compound	symmetry	theory	remark	computed band gap [eV]
monoclinic Cl$_6$Cs$_3$Lu	P2$_1$/c, No. 14	HSE06	-	6.52
orthorhombic PS$_4$TlZn	I222, No. 23	r2SCAN+rVV10	-	2.77
RbCuS	Cmcm	PBE	-	1.70
rhombohedral C$_2$KN$_3$	R3, No. 146	HSE06	-	3.60
cubic CsF$_6$GaTl$_2$	F$\bar{4}$3m, No. 216	HSE06	-	5.19
La3SbO3	C2/m	HSE06	-	1.31
NaPrTc2O6	Pmn21	r2SCANh	4f levels left out	2.35
orthorhombic SSe$_2$SrZr	Pnma, No. 62	HSE06	-	1.14
cubic CuGaPt$_2$	Fm$\bar{3}$m, No. 225	r²SCAN	-	0.00
monoclinic Ac$_2$I$_4$Te	C2/m, No. 12	DD-r2SCANH with spin-orbit coupling	-	2.62
Ni3I2O12	P-3	r2SCAN+U	-	1.81
monoclinic BrClH$_2$O$_5$	Cm, No. 8	r2SCAN+D4	-	3.12
CoFeCl4	Imma	r2SCAN+rVV10	-	0.28
trigonal CdHf$_2$S$_6$Sr	P$\bar{3}$1m, No. 162	r2SCAN+rVV10	-	2.09
RbLi4Cl5	I-4	HSE06	-	6.68
triclinic Br$_{12}$Li$_5$Tl$_3$	P$\bar{1}$, No. 2	HSE06	-	2.36
monoclinic F$_6$FeMn	P2$_1$/c, No. 14	r2SCAN+U	-	1.36
tetragonal AuClCs$_2$	P4/mmm, No. 123	HSE06	-	1.89
trigonal AsO$_6$SbTl$_2$	P$\bar{3}$1c, No. 163	r²SCAN	-	2.99
tetragonal AlBaF$_6$Na	P4$_2$/mmc, No. 131	r²SCAN	-	8.30
tetragonal Bi$_2$NiZr$_4$	I4/mcm, No. 140	PBE	-	0.00
orthorhombic BiCsF$_7$Lu	Cmcm, No. 63	HSE06	-	6.73
trigonal Br$_3$Lu$_2$O$_3$Sb	P$\bar{3}$m1, No. 164	HSE06	-	2.50
orthorhombic BaF$_6$Pb$_2$	Immm, No. 71	DD-r2SCANH with spin-orbit coupling	-	7.28